Computed values

formula & space group & case & theory & result \\
\hline
cubic CoGaSn & #216 & lead dopant on a gallium site, substituted fraction x = 1/8 & PBEsol & density of states within about 0.4 eV of the Fermi level 0.714 states/eV per atom \\
tetragonal IrNi$_{4}$(110) surface & #87 & d$_{slab}$ = 11.9 Å & PBEsol & mean distance to the nearest neighbour 2.444 Å; distance between the film's outermost nuclei 10.83 Å; shortest distance between two atoms 2.404 Å \\
cubic CaLaInSn & #216 & neutral calcium antisite on the tin site, supercell of 32 atoms & HISS & density of states within about 0.4 eV of the Fermi level 0.503 states/eV per atom \\
orthorhombic VIn$_{2}$Ga$_{2}$ & #69 & - & PBEsol+DMFT & largest lasting moment of a d shell in the paramagnet 0.666 μB; largest instantaneous moment of a d shell 1.947 μB; mass enhancement of the quasiparticles 1.479 \\